Simulation summary

## gaseous CH3CH(CH3)CH3
PBE0-D3(BJ) results
total dipole moment: 0.14 D
HOMO energy (E_HOMO): -8.97 eV
computed E_LUMO − E_HOMO: 8.84 eV
vibrational zero-point energy: 345.4 kJ mol⁻¹
S°(298 K): 293 J/(mol K)

## gaseous SnMe2F2
PBE0-D3(BJ) results
dipole moment μ: 4.33 D
E(HOMO): -8.74 eV
computed ΔE_HOMO-LUMO: 7.82 eV
zero-point correction: 199.6 kJ mol⁻¹
S°(298 K): 381 J/(mol K)
harmonic frequency of the strongest IR band: 611 cm-1

## neutral P atom interacting with a neutral Ti atom in vacuum, most stable electronic state found, plus sign indicates excess positive charge on the Ti side
scalar-relativistic r²SCAN results
permanent dipole moment (PDM) at R = 1.6 Å: 2.67 D
permanent dipole moment (PDM) at R = 1.8 Å: 4.08 D
permanent dipole moment (PDM) at R = 2 Å: 5.25 D

## gaseous Si(OMe)2(OiPr), name: isopropoxodimethoxosilicon
ωB97M-V without VV10//ωB97X-D3(BJ) results
permanent dipole moment: 0.48 D

## neutral K atom interacting with a neutral Cd atom in vacuum, most stable electronic state found, plus sign indicates excess positive charge on the Cd side
scalar-relativistic r²SCAN results
permanent dipole moment (PDM) at R = 0.25 Å: 1.35 D
permanent dipole moment (PDM) at R = 0.3 Å: 0.72 D
permanent dipole moment (PDM) at R = 0.35 Å: -2.36 D
permanent dipole moment (PDM) at R = 0.4 Å: -4.25 D
permanent dipole moment (PDM) at R = 0.45 Å: -3.96 D
permanent dipole moment (PDM) at R = 0.5 Å: -3.18 D

## gaseous ZnCl(OPh), name: chloro(phenoxo)zinc
ωB97M-V without VV10//ωB97X-D3(BJ) results
permanent dipole moment: 0.47 D

## an isolated pair of neutral N and P atoms, lowest electronic state found, positive if the P end is positive
scalar-relativistic r²SCAN results
permanent dipole moment (PDM) at R = 0.1 Å: 4.07 D
permanent dipole moment (PDM) at R = 0.125 Å: -1.40 D
permanent dipole moment (PDM) at R = 0.15 Å: -2.42 D
permanent dipole moment (PDM) at R = 0.2 Å: -2.81 D
permanent dipole moment (PDM) at R = 0.25 Å: -2.96 D
permanent dipole moment (PDM) at R = 0.3 Å: -3.24 D

## gaseous AlH2(NHMe)
PBE0-D3(BJ) results
dipole moment μ: 1.15 D
E(HOMO): -6.90 eV
computed ΔE_HOMO-LUMO: 6.11 eV
zero-point correction: 177.8 kJ mol⁻¹
S°(298 K): 292 J/(mol K)
harmonic frequency of the strongest IR band: 1930 cm-1

## gaseous ReCp(CO)2(SMe2)
PBE0-D3(BJ) results
dipole moment μ: 4.28 D
E(HOMO): -5.64 eV
computed ΔE_HOMO-LUMO: 5.26 eV
zero-point correction: 473.2 kJ mol⁻¹
S°(298 K): 507 J/(mol K)
harmonic frequency of the strongest IR band: 1980 cm-1

## neutral Ne atom interacting with a neutral Pd atom in vacuum, most stable electronic state found, plus sign indicates excess positive charge on the Pd side
scalar-relativistic r²SCAN results
permanent dipole moment (PDM) at R = 1.8 Å: -0.58 D
permanent dipole moment (PDM) at R = 2 Å: -0.50 D
permanent dipole moment (PDM) at R = 2.2 Å: -0.43 D
permanent dipole moment (PDM) at R = 2.4 Å: -0.34 D
permanent dipole moment (PDM) at R = 2.6 Å: -0.26 D

## gaseous SiMe3(NHMe), name: trimethyl(methylamino)silane
ωB97M-V without VV10//ωB97X-D3(BJ) results
permanent dipole moment: 0.59 D

## gaseous Te(nPr)Cl
PBE0-D3(BJ) results
dipole moment μ: 2.57 D
E(HOMO): -6.14 eV
computed ΔE_HOMO-LUMO: 3.98 eV
zero-point correction: 249.2 kJ mol⁻¹
S°(298 K): 373 J/(mol K)
harmonic frequency of the strongest IR band: 3130 cm-1

## neutral Pt atom interacting with a neutral Hg atom in vacuum, most stable electronic state found, plus sign indicates excess positive charge on the Hg side
scalar-relativistic r²SCAN results
permanent dipole moment (PDM) at R = 1.6 Å: 0.46 D
permanent dipole moment (PDM) at R = 1.8 Å: 1.10 D
permanent dipole moment (PDM) at R = 2 Å: 1.43 D
permanent dipole moment (PDM) at R = 2.2 Å: 1.32 D
permanent dipole moment (PDM) at R = 2.4 Å: 1.14 D

## neutral Ni atom interacting with a neutral Pt atom in vacuum, most stable electronic state found, plus sign indicates excess positive charge on the Pt side
scalar-relativistic r²SCAN results
permanent dipole moment (PDM) at R = 0.8 Å: 1.96 D
permanent dipole moment (PDM) at R = 0.9 Å: 1.98 D
permanent dipole moment (PDM) at R = 1 Å: 1.92 D
permanent dipole moment (PDM) at R = 1.1 Å: 1.82 D
permanent dipole moment (PDM) at R = 1.2 Å: 1.37 D
permanent dipole moment (PDM) at R = 1.3 Å: 0.76 D

## an isolated pair of neutral Na and Te atoms, lowest electronic state found, positive if the Te end is positive
scalar-relativistic r²SCAN results
remark: the basis may hold a barely bound electron too tightly
permanent dipole moment (PDM) at R = 0.2 Å: -1.96 D
permanent dipole moment (PDM) at R = 0.4 Å: 0.74 D

## gaseous H2O, name: water
ωB97M-V without VV10//ωB97X-D3(BJ) results
permanent dipole moment: 1.89 D
mean static electronic polarisability: 1.37 Å³

## gaseous GaH2(OSiMe3), name: dihydrido(trimethylsiloxo)gallium
ωB97M-V without VV10//ωB97X-D3(BJ) results
permanent dipole moment: 0.86 D

## gaseous [InI3]2, name: indium triiodide dimer
ωB97M-V without VV10//ωB97X-D3(BJ) results
permanent dipole moment: 0.82 D

## gaseous BMeEt, name: ethyl(methyl)boron
ωB97M-V without VV10//ωB97X-D3(BJ) results
permanent dipole moment: 1.11 D

## an isolated pair of neutral Ni and Os atoms, lowest electronic state found, positive if the Os end is positive
scalar-relativistic r²SCAN results
permanent dipole moment (PDM) at R = 0.35 Å: -2.66 D
permanent dipole moment (PDM) at R = 0.4 Å: 0.73 D
permanent dipole moment (PDM) at R = 0.45 Å: 1.91 D
permanent dipole moment (PDM) at R = 0.5 Å: 2.96 D
permanent dipole moment (PDM) at R = 0.6 Å: 0.71 D
permanent dipole moment (PDM) at R = 0.7 Å: 1.40 D

## an isolated pair of neutral Fe and Bi atoms, lowest electronic state found, positive if the Bi end is positive
scalar-relativistic r²SCAN results
permanent dipole moment (PDM) at R = 0.35 Å: -2.60 D
permanent dipole moment (PDM) at R = 0.4 Å: -2.62 D
permanent dipole moment (PDM) at R = 0.45 Å: 0.11 D
permanent dipole moment (PDM) at R = 0.5 Å: 0.32 D
permanent dipole moment (PDM) at R = 0.6 Å: 1.35 D
permanent dipole moment (PDM) at R = 0.7 Å: -1.56 D

## gaseous IrH(C2H4)(acac)Cl, acac: acetylacetonate
ωB97X-D3(BJ) results
total dipole moment: 6.11 D

## gaseous LaCp2H
PBE0-D3(BJ) results
dipole moment μ: 3.93 D
E(HOMO): -6.04 eV
computed ΔE_HOMO-LUMO: 4.69 eV
zero-point correction: 450.0 kJ mol⁻¹
S°(298 K): 435 J/(mol K)
harmonic frequency of the strongest IR band: 1306 cm-1

## gaseous Sn(OEt)2
PBE0-D3(BJ) results
dipole moment μ: 1.72 D
E(HOMO): -7.21 eV
computed ΔE_HOMO-LUMO: 5.26 eV
zero-point correction: 366.4 kJ mol⁻¹
S°(298 K): 428 J/(mol K)
harmonic frequency of the strongest IR band: 1129 cm-1

## neutral Mo atom interacting with a neutral Te atom in vacuum, most stable electronic state found, plus sign indicates excess positive charge on the Te side
scalar-relativistic r²SCAN results
permanent dipole moment (PDM) at R = 2.4 Å: -3.70 D

## gaseous Ru(C5H6ClO2)3 (C5H6ClO2 has SMILES CC(=O)C(Cl)=C(C)[O-]), from the crystal with space group C2/c, 2 formula units per primitive cell, hypothetical packing copied from the Fe analogue
rev-vdW-DF2 results
permanent dipole moment: 0.18 D
d_avg(Ru–O): 1.995 Å

## gaseous Cr(C6H6)(CO)3, from the crystal with space group P21/m, 2 formula units per primitive cell
rev-vdW-DF2 results
permanent dipole moment: 5.76 D
lowest harmonic vibrational frequency: 22 cm-1
d_avg(Cr–C): 2.081 Å

## neutral As atom interacting with a neutral Au atom in vacuum, most stable electronic state found, plus sign indicates excess positive charge on the Au side
scalar-relativistic r²SCAN results
permanent dipole moment (PDM) at R = 0.8 Å: -1.56 D
permanent dipole moment (PDM) at R = 0.9 Å: -0.37 D
permanent dipole moment (PDM) at R = 1 Å: -1.11 D
permanent dipole moment (PDM) at R = 1.1 Å: -1.23 D
permanent dipole moment (PDM) at R = 1.2 Å: -0.54 D
permanent dipole moment (PDM) at R = 1.3 Å: -0.01 D

## gaseous ZrCp(OtBu)3
PBE0-D3(BJ) results
dipole moment μ: 0.38 D
E(HOMO): -6.70 eV
computed ΔE_HOMO-LUMO: 6.40 eV
zero-point correction: 1208.5 kJ mol⁻¹
S°(298 K): 751 J/(mol K)
harmonic frequency of the strongest IR band: 1062 cm-1

## neutral Ca atom interacting with a neutral Se atom in vacuum, most stable electronic state found, plus sign indicates excess positive charge on the Se side
scalar-relativistic r²SCAN results
permanent dipole moment (PDM) at R = 0.6 Å: -2.42 D
permanent dipole moment (PDM) at R = 0.7 Å: -3.42 D
permanent dipole moment (PDM) at R = 0.8 Å: -3.10 D
permanent dipole moment (PDM) at R = 0.9 Å: -2.83 D
permanent dipole moment (PDM) at R = 1 Å: -2.62 D
permanent dipole moment (PDM) at R = 1.1 Å: -0.43 D

## neutral Re atom interacting with a neutral Pt atom in vacuum, most stable electronic state found, plus sign indicates excess positive charge on the Pt side
scalar-relativistic r²SCAN results
permanent dipole moment (PDM) at R = 1.6 Å: 0.79 D
permanent dipole moment (PDM) at R = 1.8 Å: -0.84 D
permanent dipole moment (PDM) at R = 2 Å: -1.28 D
permanent dipole moment (PDM) at R = 2.2 Å: -1.87 D

## gaseous CH2C(O)OH
ωB97X-D3(BJ) results
total dipole moment: 1.79 D